formula  space group  functional  remark  mixing energy relative to CdAl2O4 and ZnAl2O4 in the Fd-3m structure [meV/atom]
ZnCdAl4O8  F-43m, No. 216  r2SCAN  doubtful: it includes the strain energy of another functional's geometry  17.45